* amorphous In-Ga-Zn oxide (In:Ga:Zn = 3:1:1), H atom (neighbours Zn at 1.68 Å (which has 3 O), In at 1.84 Å (5 O); nearest O at 2.73 and 2.78 Å) at an O vacancy holding two H (charge 0; as two H on metals; the missing O was bonded to 3 In; nearest metals In at 2.0 Å, In at 2.2 Å, In at 2.5 Å, Zn at 2.6 Å and In at 3.6 Å): HSE06 on r2SCAN geometries (remark: such values missed their lab check, which had only other elements; a learned potential made the glass) ²H quadrupole coupling constant C_Q 0.074 MHz, asymmetry parameter η of the electric field gradient tensor 0.18
* single Li atom on freestanding 1H-WSe2 monolayer with two adjacent Se vacancies in the top Se layer: RPBE on r2SCAN+rVV10 geometries (remark: not checked against measurements) crossing barrier from the upper face to the lower face, with the landed adatom as initial state 3.86 eV, energy barrier for penetration through the sheet from below, measured from the landing site 3.41 eV